First-principles data

| Formula | Case | Functional | Remark | Result |
|---|---|---|---|---|
| bare W(110) surface | reaction [C5H7O2]* + Mo(PhEt)2 → [C5H7O2]Mo(PhEt)* + PhEt (Mo(PhEt)2 = bis(ethylbenzene)molybdenum) at a full inhibitor layer of acetylacetone (enol) (bound by Hacac → C5H7O2* + ½ H2; 2.7 per nm²), slab cell with a surface area of 1.48 nm² | rev-vdW-DF2//r²SCAN+rVV10 | not checked against measurements | ΔE$_{r}$ for non-interacting reactants going to non-interacting products 1.78 eV |
| the reaction TaCp(CO)* → Ta(Cp)* + CO* on Al-terminated Al3Ta(110) | - | RPBE//rev-vdW-DF2 | this method puts whole depositions too far uphill | reaction energy with each species adsorbed separately 0.85 eV |
| methylated a-SiO$_{2}$ (SiOCH model) with 2.8 Si-CH$_{3}$ and 1.4 OH per nm² | reaction O-H* + AlH3(NMe3) → O-AlH2(NMe3)* + H2 (AlH3(NMe3) = trihydrido(trimethylamine)aluminium), slab cell with a surface area of 1.45 nm² | ωB97M-V//r²SCAN+rVV10 | not checked against measurements; one patch of a glass that a learned potential made; the slab may have a lower form | energy of the adsorbed products relative to the separated reactants -2.02 eV; ΔE$_{r}$ for non-interacting reactants going to non-interacting products -1.97 eV; E$_{des}$ of the gaseous product 0.05 eV |
| Cu2O(100) with 5.6 bridging OH per nm² (a model of copper's native oxide) | reaction O-H* + Hf(OiPr)4 → O-Hf(OiPr)3* + iPrOH (Hf(OiPr)4 = tetraisopropoxohafnium), 1.43 nm² cell | optB88-vdW//r²SCAN+rVV10 | not checked against measurements | energy of the adsorbed products relative to the separated reactants -1.97 eV; ΔE$_{r}$ for non-interacting reactants going to non-interacting products -1.18 eV; E$_{des}$ of the gaseous product 0.79 eV |
| elementary step cyclo[CH(SiH)CHCHCHCH]* → c-C5H5* + SiH* on the silicon-terminated tetragonal MoSi$_{2}$(112) surface | - | r²SCAN+rVV10//rev-vdW-DF2 | not checked against measurements; the surface itself rearranges | reaction energy with each species adsorbed separately 0.13 eV |
| a-Si$_{3}$N$_{4}$ surface model with 4.3 NH$_{2}$ sites and 4.3 NH sites per nm² | etch step (*N)2SiF2 + HF(g) → (*N)SiF3 + *NH (HF breaking the Si-N back bond; once the site has reacted with 1 HF; the site also has a dative bond to *NH), at the Si that starts bonded to F at 1.64, F at 1.68, N at 1.86, N at 1.96 and N at 1.97 Å, whose 1.86 Å bond breaks, 1.16 nm² cell | RPBE//r²SCAN+rVV10 | not checked against measurements; its edge-sharing tetrahedra may be unusually reactive; one patch of a glass that a learned potential made; one site of one small amorphous model; the surface is metastable, as it has a lower form | reaction energy ΔE$_{r}$ (product relative to isolated reactants) -0.15 eV |
| the reaction RhCp(CO)2* → Rh(cyclo[CCHCHCHCH])(CO)2* + H* on Rh(211) | - | optB88-vdW//rev-vdW-DF2 | this method puts whole depositions too far uphill; a bond is so stretched that an adsorbate may be little more than its pieces | reaction energy with each species adsorbed separately 0.16 eV |
| decomposition of surface-bound MoOI to surface-bound MoO and iodine adatom on Mo(111) | - | rev-vdW-DF2 | this method puts whole depositions too far uphill | reaction energy with each species adsorbed separately -0.05 eV |